Simulation summary

Compound, Space group, Method, Remark, Formation enthalpy [eV/atom]
Ag4Sn, I4/m, LDA, doubtful: it includes the strain energy of another functional's geometry, 0.0
InPdPtY, "F-43m, No. 216", PET-MAD-S 1.6 (machine-learned potential), -, -1.0
Pb7S5Se2, "P-1, No. 2", HSE06, -, -0.6
BaS3Te, "Pnma, No. 62", PBEsol, -, -1.0